{"compound": "Ca3Ga3N5", "space_group": "P-1", "method": "r2SCAN", "formation energy E_f of the most favorable swap defect between two different elements [eV]": 1.60}
{"compound": "Fe3Ni6Ga", "space_group": "P2_1/m, no. 11", "method": "r2SCAN", "formation energy E_f of the most favorable swap defect between two different elements [eV]": -0.04}
{"compound": "Ti2TaGe2", "space_group": "P4/mbm, no. 127", "method": "r2SCAN", "formation energy E_f of the most favorable swap defect between two different elements [eV]": 0.19}
{"compound": "Li5TiP3", "space_group": "C2/c, no. 15", "method": "HSE06", "formation energy E_f of the most favorable swap defect between two different elements [eV]": 0.23}
{"compound": "Cs3Tb2Br9", "space_group": "R-3c", "method": "r2SCAN+rVV10", "formation energy E_f of the most favorable swap defect between two different elements [eV]": 1.74}
{"compound": "AuCu3-type UGe3", "method": "r2SCAN", "formation energy E_f of the most favorable swap defect between two different elements [eV]": 4.07}
{"compound": "LiHoS2", "space_group": "R-3m, no. 166", "method": "r2SCAN+rVV10", "formation energy E_f of the most favorable swap defect between two different elements [eV]": 0.72}
{"compound": "Mg3HgTe4", "space_group": "P-43m", "method": "r2SCAN+rVV10", "formation energy E_f of the most favorable swap defect between two different elements [eV]": -0.02}
{"compound": "LaNiGeH", "space_group": "P4/nmm", "method": "r2SCAN", "formation energy E_f of the most favorable swap defect between two different elements [eV]": 2.14}
{"compound": "CaZn11", "space_group": "I4_1/amd, no. 141", "method": "r2SCAN", "formation energy E_f of the most favorable swap defect between two different elements [eV]": 3.42}
{"compound": "ZrFe5Si3", "space_group": "P4/mmm", "method": "r2SCAN", "formation energy E_f of the most favorable swap defect between two different elements [eV]": 1.67}
{"compound": "half-Heusler ZrPtSn", "system": "elements: metals", "method": "r2SCAN", "formation energy E_f of the most favorable swap defect between two different elements [eV]": 4.32}
{"compound": "AuTh4Se3", "space_group": "I4/mmm, no. 139", "method": "r2SCAN+rVV10", "remark": "another defect is cheaper", "formation energy E_f of the most favorable swap defect between two different elements [eV]": 6.80}
{"compound": "Ag2BeSiS4", "space_group": "I-4", "method": "r2SCAN", "formation energy E_f of the most favorable swap defect between two different elements [eV]": 1.30}
{"compound": "SrCaGe", "space_group": "Pnma, no. 62", "method": "r2SCAN", "formation energy E_f of the most favorable swap defect between two different elements [eV]": 0.38}
{"compound": "Mn3As", "space_group": "Cmcm, no. 63", "system": "elements: metals", "method": "r2SCAN", "formation energy E_f of the most favorable swap defect between two different elements [eV]": 0.45}
{"compound": "GdHfRh2", "space_group": "Fm-3m, no. 225", "system": "elements: metals", "method": "r2SCAN", "formation energy E_f of the most favorable swap defect between two different elements [eV]": -0.83}
{"compound": "Ni2VTe3", "space_group": "P6_3/mmc, no. 194", "system": "elements: metals", "method": "r2SCAN+rVV10", "formation energy E_f of the most favorable swap defect between two different elements [eV]": -0.04}
{"compound": "Sc2CuSe", "space_group": "Cmcm", "method": "r2SCAN", "remark": "another defect is cheaper", "formation energy E_f of the most favorable swap defect between two different elements [eV]": 2.80}
{"compound": "OsSbTe", "space_group": "P2_1/c, no. 14", "method": "r2SCAN+rVV10", "formation energy E_f of the most favorable swap defect between two different elements [eV]": 0.06}
{"compound": "Ba2ZnAs2", "space_group": "Ibam", "method": "r2SCAN+rVV10", "remark": "another defect is cheaper", "formation energy E_f of the most favorable swap defect between two different elements [eV]": 3.48}
{"compound": "Heusler Fe2VGa", "method": "r2SCAN", "formation energy E_f of the most favorable swap defect between two different elements [eV]": 0.73}
{"compound": "Ti3Si", "space_group": "P42/n", "method": "r2SCAN", "formation energy E_f of the most favorable swap defect between two different elements [eV]": 2.82}
{"compound": "half-Heusler MgCuSn", "method": "r2SCAN", "formation energy E_f of the most favorable swap defect between two different elements [eV]": 1.41}
{"compound": "Hf2Mn", "space_group": "Fd-3m, no. 227", "method": "r2SCAN", "formation energy E_f of the most favorable swap defect between two different elements [eV]": 0.90}
{"compound": "C49 titanium disilicide", "space_group": "Cmcm, no. 63", "method": "r2SCAN", "formation energy E_f of the most favorable swap defect between two different elements [eV]": 3.93}
{"compound": "TaCu2", "space_group": "P6_3/mmc, no. 194", "system": "elements: metals", "method": "r2SCAN", "formation energy E_f of the most favorable swap defect between two different elements [eV]": 0.16}
{"compound": "YSi3", "space_group": "Cmcm, no. 63", "method": "r2SCAN", "formation energy E_f of the most favorable swap defect between two different elements [eV]": 2.29}
{"compound": "NaSbTe2", "space_group": "R-3m, no. 166", "method": "r2SCAN", "formation energy E_f of the most favorable swap defect between two different elements [eV]": 0.25}
{"compound": "MgZr3", "space_group": "Pm-3m, no. 221", "method": "r2SCAN", "formation energy E_f of the most favorable swap defect between two different elements [eV]": 0.46}
{"compound": "Co2FeSi", "space_group": "Fm-3m, no. 225", "method": "r2SCAN", "formation energy E_f of the most favorable swap defect between two different elements [eV]": 0.66}
{"compound": "Cu2GaBSe4", "space_group": "I-4, no. 82", "method": "r2SCAN+rVV10", "formation energy E_f of the most favorable swap defect between two different elements [eV]": 0.39}